First-principles data

## rutile SnO2 (P42/mnm), N on O's site, charge +2, spin 1/2, about C1 symmetry, nucleus: Sn with 5 O at 2.02 to 2.06 Å and 1 N at 2.25 Å, 2.25 Å from the atom with the most spin
hybrid DFT (HSE06) results
remark: this charge is never the stable one; the isotropic part lacks core polarization
isotropic component of the tin-119 hyperfine tensor: 177 MHz
¹¹⁹Sn dipolar hyperfine coupling T (A∥ = a_iso + 2T): 5.15 MHz